Simulation summary

compound & space group & system & functional & workfunction [eV] \\
\hline
α-NiS (10$\bar{1}$0) & P6$_{3}$/mmc & 5.9 Å film & PBEsol & 5.4 \\